nickel(II) sulfide (110) (P2₁3), non-spin-polarized
functional: PBEsol
surface energy γ: 0.6 J/m2

Ag₅InSn (021) (C2/c)
functional: r2SCAN
surface energy γ: 0.8 J/m2